Simulation summary

Formula & Symmetry & System & Theory & Formation energy [eV/atom] \\
\hline
CuAuAgIn & P2$_{1}$/m, #11 & periodic 2/2 multilayer & GGA-PBEsol & -0.06 \\
RhCu$_{3}$ & I4/mmm, #139 & - & PET-OMat-S (machine-learned potential) & 0.05 \\